Q: What does DFT-r2SCAN give for polar Pca2₁ Hf0.5Zr0.5O2 with cation-site La and anion-site F fractions of 3.12% and 1.56% respectively (unstressed, one Zr16Hf15LaO63F SQS, uniform polarization inversion, SA-type oxygen displacement across the cation planes, Pbcm structure on the path) (remark: the same calculation in r2SCAN+rVV10 missed its lab check; real films switch at far lower fields)?
A: The intrinsic switching field from the maximum slope of the energy path, forward is 16.0 MV/cm and the intrinsic E_c from the steepest slope of the path (backward) is 16.0 MV/cm.

Task: estimate the RPBE//r²SCAN+rVV10 result for the reaction O-H* + Ta(NMe2)5 → O-Ta(NMe2)4* + HNMe2 (first ligand exchange) on hydroxylated monoclinic ZrO2(001), with 7.5 bridging OH per nm² (1.07 nm² cell) (remark: r2SCAN+rVV10 missed its lab check on barriers; the path ends above the lowest product, and the step's own rise may be far lower).
Answer: max(E_j − E_i) over all states i and later states j of the reaction path, including the desorbed state 1.83 eV

Q: What does TASK on r²SCAN geometries give for bulk BP (F-43m) in which Ge substitutes for 6.25% of the B (N_Ge = 2.7×10²¹ cm⁻³) (periodic neutral impurities, r2SCAN lattice of the undoped host, spin-orbit coupling neglected) (remark: not checked against measurements)?
A: The doping-induced shift of the lowest level of the split conduction band edge is -0.248 eV, the Bloch spectral weight of the lowest-lying level of the split CB edge is 91 %, the energy shift on doping of the second-lowest component of the split conduction band minimum is 0.567 eV and the CB-edge spectral weight in the 2nd-lowest split level is 7 %.

Q: What does DFT-r2SCAN give for Ga at the Σ5 (001) twist grain boundary in bcc Mo (one solute atom per 0.99 nm²) (remark: this method missed its lab check)?
A: The segregation energy at the preferred site with respect to the substitutional position in bulk Mo (negative = exothermic) is -0.61 eV.

Task: estimate the PBEsol on r²SCAN geometries result for W-site Cd in hexagonal tungsten carbide (#187) (chemical-potential range limited by precipitation of the pure elements or by vacancies forming spontaneously, without other compounds as competing phases) (remark: not checked against measurements).
Answer: solution energy of Cd under W-rich conditions, relative to bulk Cd 6.11 eV and solution energy of Cd under C-rich conditions, relative to bulk Cd 5.62 eV

Q: What does PBEsol (partly with r²SCAN force constants) + T-matrix give for Au at an interstitial site in zinc-blende GeSi (modeled as ordered, charge state q = +1) (remark: not checked against measurements; the real, disordered material conducts heat much less well; rough, as an atom is too loosely held to be harmonic)?
A: The lowest phonon resonance frequency (sharp or broad resonance) in the scattering phase shifts is 0.66 THz.

Q: What does r²SCAN with half a core hole give for an O atom (neighbours Zn at 1.84 Å (which has 3 O), Ga at 1.86 Å (4 O), Zn at 2.00 Å (4 O)) in amorphous InGaZnO4 of low density (4.75 g/cm³) (defect-free, quenched sample 8, 1 eV broadening, energy scale calibrated to ZnO's measured peak) (remark: not checked against measurements; a learned potential made the glass)?
A: The maximum cross-section σ_max of the 1st of 3 O K-edge absorption peaks is 0.99 Mb, the O K-edge absorption cross section at the 2nd of 3 peaks is 1.10 Mb and the O K-edge XANES peak cross-section (peak 3 of 3) is 0.45 Mb.

Task: estimate the vdW-DF2 result for HNEt2 adsorbed on Ir(111), with a quarter layer of O in fcc hollows (2×2) (coverage 0.98 per nm², intact).
Answer: length of the shortest adsorbate-to-surface N-Ir bond 2.39 Å

Task: estimate the RPBE//rev-vdW-DF2 result for the reaction Co(cyclo[C(CHCH3)CHCHCHCH])(EtCp)* → Co(EtCp)* + cyclo[C(CHCH3)CHCHCHCH]* on Co/Si-terminated CoSi2(110) (remark: this method puts whole depositions too far uphill).
Answer: reaction energy relative to isolated adsorbed species, without coadsorbate interactions -2.22 eV

Q: What does r²SCAN on HSE06 geometries give for a Ge–Si defect pair (Ge_Al–Si_Al) in 2H-aluminum nitride (charge +1, spin 1/2, about Cs symmetry, nucleus: N with 1 Si at 1.72 Å, 2 Al at 1.89 Å and 1 Ge at 2.24 Å, 2.24 Å from the atom with the most spin) (remark: this charge is never the stable one)?
A: The ¹⁴N NQCC is -0.83 MHz and the site spin magnetisation (Voronoi-cell integration) is 0.228 electrons.

Task: estimate the optB88-vdW//rev-vdW-DF2 result for an adlayer of cod on Al/Cu-terminated θ-CuAl2(101) (1.41 nm² cell, cod: 1,5-cyclooctadiene) (remark: not checked against measurements; the surface itself rearranges; a forced packing, past saturation).
Answer: adsorption energy per adsorbate averaged over the adlayer, 5.0 per square nanometre, negative if bound 1.70 eV

Q: What does DFT-HSE06 give for Ga-site Os in wurtzite gallium nitride (charge +2, spin 1/2, about Cs symmetry, nucleus: Ga with 4 N at 1.91 to 2.06 Å, 3.17 Å from the atom with the most spin, mean of 2 alike)?
A: The ⁶⁹Ga quadrupole coupling constant is 36.8 MHz, the asymmetry parameter η is 0.25, the site spin magnetisation (Voronoi-cell integration) is 0.012 electrons, the s-orbital spin population in the atom's PAW sphere is 0.003 electrons, the p-orbital spin population in the atom's PAW sphere is 0.009 electrons and the N_d↑ − N_d↓ in the atom's PAW sphere is 0.002 electrons.